When the initial uptake of HfCl4 after the inhibitor trimethoxy(propyl)silane (100 Pa; a full layer wherever it stays) on bare tungsten(110) versus amorphous SiO₂, OH coverage 4.1 nm⁻² (under 10 Pa of precursor) is calculated with transition-state theory on optB88-vdW//r2SCAN+rVV10 (no better than guessing on published processes) (remark: r2SCAN+rVV10 missed its lab check on sticking probabilities; first steps on ideal surfaces, not a film's selectivity; one patch of a glass that a learned potential made; the slab has a lower form; this approach missed its lab check on selectivity), the log10[uptake rate on W(110) / uptake rate on SiO₂] at 150 °C is 0.0.